First-principles data

## orthorhombic TiSi(110) grown on fcc Au(110), lattice match 2
r2SCAN+rVV10 results
work of separation: 2.85 J/m²
shortest distance across: 2.36 Å
contact potential: -0.959 eV

## tetragonal Ta2Se(001) grown on α-Pt2Si(101)
r2SCAN+rVV10 results
work of separation: 0.886 J/m²
shortest distance across: 2.59 Å
contact potential: -1.19 eV

## rock-salt HoAs(100) grown on hexagonal HfB2(10-11)
r2SCAN+rVV10 results
work of separation: 1.76 J/m²
shortest distance across: 2.14 Å
contact potential: -0.370 eV

## cubic VN(100) grown on half-Heusler ZrCoBi(100)
r2SCAN+rVV10 results
remark: this method failed a lab check: work of separation
work of separation: 2.00 J/m²

## Fm-3m Rh(100) on Pm-3m LaPd3(100)
r2SCAN+rVV10 results
work of separation: 3.93 J/m²
shortest distance across: 2.68 Å
contact potential: 0.476 eV

## tetragonal W2B(211) grown on cubic TiN(100)
r2SCAN+rVV10 results
work of separation: 2.62 J/m²
shortest distance across: 1.52 Å
contact potential: 1.99 eV

## P42/mnm RuO2(110) on Pnma Co2Si(100)
r2SCAN+rVV10 results
work of separation: 3.55 J/m²
shortest distance across: 1.75 Å
contact potential: 1.46 eV

## orthorhombic ScAlN2(010) [wurtzite (10-10)] grown on orthorhombic In4Se3(010), lattice match 2
r2SCAN+rVV10 results
work of separation: 0.737 J/m²
shortest distance across: 2.17 Å
interface dipole: -1.58 eV

## cubic ZnS(110) grown on cubic RbCl(110)
r2SCAN+rVV10 results
work of separation: 0.315 J/m²
shortest distance across: 2.45 Å
interface dipole: 2.21 eV

## C2/m Nb2Se(100) on F-43m VFeSb(110)
r2SCAN+rVV10 results
remark: this method failed a lab check: work of separation
work of separation: 2.24 J/m²

## cubic KBr(100) grown on orthorhombic Si2N2O(010)
r2SCAN+rVV10 results
work of separation: 1.34 J/m²
shortest distance across: 2.34 Å
interface dipole: -1.25 eV

## Fm-3m Au(100) on Fm-3m ThSe(100)
r2SCAN+rVV10 results
work of separation: 2.39 J/m²
shortest distance across: 3.02 Å
contact potential: 2.57 eV

## hexagonal MoC(10-10) grown on tetragonal ZrAl3(001)
r2SCAN+rVV10 results
work of separation: 4.62 J/m²
shortest distance across: 2.15 Å
contact potential: 1.28 eV

## Cmcm CaPtO3(010) on P42/mnm SnO2(100), fit 2
r2SCAN+rVV10 results
work of separation: 1.92 J/m²
shortest distance across: 2.08 Å
interface dipole: 0.607 eV

## F-43m CuI(100) on Cmc21 Al4CO4(010)
r2SCAN+rVV10 results
work of separation: 0.871 J/m²
shortest distance across: 1.87 Å
interface dipole: 0.566 eV

## cubic Fe4N(110) grown on bcc W(110)
r2SCAN+rVV10 results
work of separation: 4.82 J/m²
shortest distance across: 2.45 Å
contact potential: -0.879 eV

## hexagonal BaAg5(0001) grown on cubic CoSi2(111)
r2SCAN+rVV10 results
work of separation: 2.12 J/m²
shortest distance across: 2.42 Å
contact potential: -1.01 eV

## orthorhombic Si2N2O(110) grown on hexagonal ZnO(10-10)
r2SCAN+rVV10 results
work of separation: 2.05 J/m²
shortest distance across: 1.63 Å
interface dipole: 0.00710 eV

## fcc Th(100) grown on orthorhombic BaAg2(011)
r2SCAN+rVV10 results
work of separation: 1.31 J/m²
shortest distance across: 2.96 Å
contact potential: 1.37 eV

## tetragonal CuMnAs(001) grown on orthorhombic InSbS3(001)
r2SCAN+rVV10 results
remark: this method failed a lab check: work of separation
work of separation: 1.27 J/m²

## Fm-3m MgO(100) on P42/ncm AuI(001)
r2SCAN+rVV10 results
work of separation: 0.326 J/m²
shortest distance across: 3.40 Å
interface dipole: -0.189 eV

## rhombohedral LaAlO3(11-20) grown on cubic BaF2(110)
r2SCAN+rVV10 results
work of separation: 0.907 J/m²
shortest distance across: 1.90 Å
interface dipole: 2.75 eV

## Fm-3m ScSb(100) on R-3m Bi(01-15), fit 2
r2SCAN+rVV10 results
work of separation: 0.511 J/m²
shortest distance across: 3.07 Å
contact potential: 0.285 eV

## cubic AuZn(110) grown on cubic BaS(100), lattice match 2
r2SCAN+rVV10 results
remark: this method failed a lab check: work of separation
work of separation: 0.876 J/m²

## hexagonal BN(0001) grown on cubic ScPtSb(110)
r2SCAN+rVV10 results
work of separation: 0.355 J/m²
shortest distance across: 3.47 Å
interface dipole: -0.492 eV

## triclinic HfZrO4(101) [baddeleyite (-101)] grown on hexagonal ZnO(10-10)
r2SCAN+rVV10 results
work of separation: 1.86 J/m²
shortest distance across: 1.98 Å
interface dipole: 0.396 eV

## orthorhombic MoO3(100) grown on chalcopyrite CaGeN2(001), lattice match 2
r2SCAN+rVV10 results
work of separation: 0.742 J/m²
shortest distance across: 2.38 Å
interface dipole: 1.95 eV

## Im-3m Na(100) on I4/mcm Mo2B(211)
r2SCAN+rVV10 results
work of separation: 1.33 J/m²
shortest distance across: 2.56 Å
contact potential: -2.14 eV

## Fm-3m HfC(100) on I-4 BAsO4(100)
r2SCAN+rVV10 results
remark: this method failed a lab check: work of separation
work of separation: 0.603 J/m²

## Ni(001)/N-terminated TaN(0001) (tungsten carbide structure)
r2SCAN+rVV10 results
work of separation: 4.19 J/m²
work of adhesion (at most twice the metal's surface energy): 4.19 J/m²
contact angle: 63.9 degrees
spacing: 1.60 Å

## cubic BAs(110) grown on orthorhombic ZnSiN2(010)
r2SCAN+rVV10 results
work of separation: 1.78 J/m²
shortest distance across: 1.42 Å
interface dipole: 0.776 eV

## MoSi2-type TaNi2(110) grown on cubic K2O(111)
r2SCAN+rVV10 results
remark: this method failed a lab check: work of separation
work of separation: 1.59 J/m²